Simulation summary

α-cristobalite SiO$_{2}$(101) surface with 4.9 single silanol groups per nm², N atom (in C6H16HfN2; bonded to 2 C and Hf; one of 2 alike) of the adsorbed product of the step O-Hf(NEtMe)3* + H → O-Hf(NEtMe)2* + HNEtMe (earlier: Hf(NEtMe)4 binds at O-H and loses NEtMe as HNEtMe), adsorption density 0.61 nm⁻² | r2SCAN on r2SCAN+rVV10 geometries (remark: the product may have lower forms) | Bader charge of N (ground state): -1.31 e | Bader charge of N (with the core hole, counting its charge): -1.20 e | adsorbate's gain of Bader electrons with the core hole (which overstates the charge transfer): 0.16 | range of the initial-state N 1s shifts over the like atoms (highest less lowest): 0.28 eV
N_O in a-InGaZnO$_{4}$ (cooling rate 270 K/ps), on the oxygen site formerly bound to gallium at 1.90 Å, zinc at 1.98 and 2.05 Å and indium at 2.19 Å | DD-PBE0 (remark: a learned potential made the glass; not checked against measurements, and a related check on crystals missed; one site in one model) | transition level below conduction band (+1/-1): 1.23 eV | transition level above valence band (+1/-1): 2.38 eV
amorphous Al2O3 with 7.2 OH per nm², reaction Mo(MeCp)(CO)2(NO) → Mo(MeCp)(CO)(NO)* + CO (Mo(MeCp)(CO)2(NO) = dicarbonyl(methylcyclopentadienyl)(nitrosyl)molybdenum) at a full inhibitor layer of acetylacetone (enol) (bound by Hacac + OH* → C5H7O2* + H2O; 3.6 per nm²), 1.11 nm² cell | r2SCAN+rVV10 (remark: not checked against measurements; a surface atom is drawn up, over an unknown barrier; one patch of a glass that a learned potential made; the slab has a lower form) | reaction energy (from the separated reactants to the adsorbed products): 1.36 eV | reaction energy (from the separated reactants to the separated products): 1.53 eV
monoclinic hafnium(IV) oxide in P2$_{1}$/c, Ir$_\text{Hf}$, charge -3, atom: O with 2 Hf at 1.98 to 2.10 Å and 1 Ir at 2.01 Å, 2.0 Å from the defect | HSE06 ΔSCF on r2SCAN geometries (remark: such values missed their lab check) | core-level O 1s binding-energy shift (relative to the same site in the perfect crystal): -0.74 eV | core-level O 1s binding-energy shift (relative to the mean over O's sites in the perfect crystal): -1.00 eV
GaEt3 adsorbed on Si0.5Ge0.5(100)-(2×1), with one Cl on each dimer atom, coverage 0.82 per nm², reacted: split into GaC4H10Cl (with Cl from the surface, on Cl) and C2H5 (on Ge), 1 Ga-C bond opened | rev-vdW-DF2//r2SCAN+rVV10 (remark: not checked against measurements; one random arrangement of the alloy; other products may be lower) | reactive adsorption energy from the gas (negative if exothermic): -1.45 eV
bare Mo(110), reaction MoO2(acac)2 → C10H13MoO6* + H* (by C-H scission; MoO2(acac)2 = bis(acetylacetonato)dioxomolybdenum), 1.54 nm² cell | rev-vdW-DF2//r2SCAN+rVV10 (remark: r2SCAN+rVV10 missed its lab check on barriers; other bonds change too) | transition-state energy (relative to the separated reactants): -5.83 eV | largest barrier from a minimum on the path itself: 0.19 eV
two-atom system of uncharged Li and O in free space, lowest state found, head-on (180° c.m. scattering), c.m. energies | scalar-relativistic CCSD(T) (remark: not checked against measurements) | distance of closest approach (at 1 eV): 1.094 Å | distance of closest approach (at 3 eV): 1.029 Å | distance of closest approach (at 10 eV): 0.889 Å | distance of closest approach (at 30 eV): 0.674 Å | distance of closest approach (at 100 eV): 0.4312 Å | distance of closest approach (at 300 eV): 0.2826 Å
zirconium interstitial in amorphous TiN, initial guess: largest voids, structure relaxed, mean across sites | RPBE on r2SCAN geometries (remark: not checked against measurements; a learned potential made the glass; the glass settled further at some sites) | solution energy (against bulk Zr): -1.04 eV
wurtzite aluminium nitride, C$_\text{N}$, charge 0, spin 1/2, about Cs symmetry, nucleus: Al with 4 N at 1.89 to 1.92 Å, 4.79 Å from the atom with the most spin | DD-PBE0 on HSE06 geometries (remark: the isotropic part lacks core polarization) | isotropic ²⁷Al hyperfine coupling a: 5.59 MHz | axial ²⁷Al hyperfine coupling b (A∥ = a + 2b): 1.46 MHz
CH$_{3}$CH(CH$_{3}$)NCCH$_{2}$/NiSi(111) with mixed Ni/Si termination | RPBE//rev-vdW-DF2 (remark: the same calculation in rev-vdW-DF2 missed its lab check on binding energies) | harmonic free energy of adsorption at 10 Pa (200 °C): 0.26 eV | harmonic free energy of adsorption at 10 Pa (300 °C): 0.57 eV | harmonic free energy of adsorption at 10 Pa (400 °C): 0.88 eV
OH/H-terminated Si(100)-(2×1) (one of each per dimer, all OH on the same side of the dimer row), surface O atom (bonded to H and Si, and to Ga of the adsorbate; donating an H bond to O; level with the adsorbate-free surface's top heavy atom) beside intact adsorbed GaMe3, adsorption density 0.85 nm⁻² | r2SCAN on r2SCAN+rVV10 geometries | Bader charge of O (ground state): -1.50 e | Bader charge of O (with the core hole, counting its charge): -0.93 e
bare Ru(0001), reaction HfCp(NMe2)3 → Hf(C5H5)(NMe2)2* + NMe2* (HfCp(NMe2)3 = (cyclopentadienyl)tris(dimethylamido)hafnium) at a full inhibitor layer of 3-hexyne (bound by hexyne → C6H9* + ½ H2; 3.2 per nm²), 1.57 nm² cell, gas at 10 Pa | transition-state theory on optB88-vdW//r2SCAN+rVV10 (remark: not checked against measurements; from a constrained structure, not a true saddle; the inhibitors move aside, over an unknown barrier; with estimated vibrations) | log10 of the rate constant of the reaction from the adsorbed state in s⁻¹ (250 °C): -26.8
β-gallium sesquioxide in C2/m, C$_\text{O}$-V$_\text{O}$, charge 0, on the Ga site with 4 O at 1.84 to 1.87 Å, the O site with 3 Ga at 1.84 to 1.94 Å and the O site with 4 Ga at 1.87 to 2.07 Å | DFT-r2SCAN (remark: such values missed their lab check) | initial-state O 1s binding-energy shift from the perfect crystal (one atom 4.4 Å from the defect's centre, the lower in value of 2 sorts there): 0.53 eV | initial-state O 1s binding-energy shift from the perfect crystal (one atom 4.4 Å from the defect's centre, the higher in value of 2 sorts there): 0.61 eV
gaseous RuO2Br2, name: dibromodioxoruthenium | r2SCAN-D4//ωB97X-D3(BJ) | electronic energy of the triplet relative to the singlet: 0.17 eV
CH$_{3}$CH(CH$_{3}$)NCCHNC(CH)CH$_{3}$/CoAl(110) with mixed Al/Co termination | rev-vdW-DF2 (remark: this method missed its lab check; the program warned about an electronic state) | formation energy (against CH4(g), NH3(g) and H2(g)): 6.40 eV
NH2 adsorbed on bare cubic TaN(100), distorted, coverage 0.65 per nm², intact | rev-vdW-DF2 (remark: the thin slab distorts; the surface is metastable, as it has a lower form) | shortest bond from adsorbate N to surface Ta: 2.27 Å